Simulation summary

non-crystalline Ta2O5 with 4.7 surface OH groups per square nanometer, inhibitor layer of acetylacetone (enol) (bound by Hacac + OH* → C5H7O2* + H2O), 1.27 nm² surface unit cell, packing density 0.8 molecules/nm² / r²SCAN+rVV10 (remark: one patch of a glass that a learned potential made; the slab has a lower form) / mean oxygen-tantalum bond length to the surface: 2.07 angstrom / mean Bader charge of the largest adsorbed fragment of a molecule: -0.59 e / supercell dipole moment change from the uninhibited surface, positive when the positive end points to the vacuum: 0.30 e Å